Computed values

crystal & case & theory & remark & core-level Al 2p3/2 binding-energy shift (relative to the substrate's own line) [eV] \\
\hline
bare RuAl(110) surface & Al atom (bonded to O and 2 C, and to 2 Ru of the surface) of intact adsorbed AlMe2(OiPr), coverage 1.00 per nm² & PBEsol ΔSCF on r2SCAN+rVV10 geometries & its lab check passed, but had no case like this; at best metastable, as a reacted form is lower & 1.00 \\
non-crystalline Al$_2$O$_3$ carrying 7.2 OH per nm² of surface & surface Al atom (bonded to 5 O, and to N of the adsorbate; 1.9 Å below the adsorbate-free surface's top heavy atom) beside intact adsorbed MeNH2, coverage 0.90 per nm² & PBEsol ΔSCF on r2SCAN+rVV10 geometries & one small patch, and a learned potential made the glass; the surface is metastable, as it has a lower form & 0.51 \\
bare AlN(10$\bar{1}$0) surface & surface Al atom (bonded to 3 N, and to O of the adsorbate; 0.1 Å above the adsorbate-free surface's top heavy atom; one of 2 alike) beside reacted H2O2 (split into O2 (on Al) and 2 × H (on N)), coverage 1.08 per nm² & HSE06 ΔSCF on r2SCAN+rVV10 geometries & its lab check passed, but had no case like this; other products may be lower & 0.30 \\